DFT results

O vacancy near the interface of orthorhombic Hf0.5Zr0.5O2(100) on amorphous Al2O3, 5.9 Å into the orthorhombic Hf0.5Zr0.5O2 from interface 1, total charge 0, reaction: among the atoms of the O vacancy + H2, a step that breaks Zr-H and Hf-H and forms Hf-H
functional: r²SCAN
remark: one path at one site in one model; the start was held apart, and is no minimum; not checked against measurements
energy of the initial state with respect to the neutral site plus free H2: -0.34 eV

an O vacancy near the interface of amorphous HfO2 on amorphous SiO2 (model 2), 2.6 Å into the amorphous HfO2 from interface 1, total charge 0, reaction: the O vacancy + H2 → 2 H on its cations
functional: RPBE
remark: one path at one site in one model; not checked against measurements
energy of the initial state with respect to the neutral site plus free H2: 1.05 eV
transition-state energy, ETS, with the bare neutral site and H2 in the gas phase as the energy zero: 1.61 eV

intact C–O bond near the interface between SiO2 and 4H-SiC(1-100), 0.4 Å into the amorphous SiO2 from interface 1, total charge 0, reaction: C-O + H2 → C-H + H-O
functional: HSE
remark: one path at one site in one model; may include a change elsewhere in the stack; not checked against measurements
energy of the initial state with respect to the neutral site plus free H2: 0.41 eV
transition-state energy, ETS, with the bare neutral site and H2 in the gas phase as the energy zero: 2.95 eV
EFS − E(site⁰) − E(H2, gas): -1.21 eV

O vacancy near the Si(001)/SiO2 boundary (model no. 3), 0.9 Å into the Si from interface 1, total charge 0, reaction: Si-Si + H2 → Si-H + H-Si
functional: r²SCAN
remark: one path at one site in one model; not checked against measurements
energy of the initial state with respect to the neutral site plus free H2: 0.12 eV
transition-state energy, ETS, with the bare neutral site and H2 in the gas phase as the energy zero: 1.60 eV
EFS − E(site⁰) − E(H2, gas): -0.43 eV